Computed values

r2SCAN+rVV10 gives a (001)-oriented Cu₂Al₂Te₃Se surface in C2 a surface energy per unit area of 0.57 J/m².
r2SCAN+rVV10 predicts that Cd₁₄TiTe₁₆ in P4̄2m has a shear modulus of elasticity of 12 GPa and an E of 34 GPa.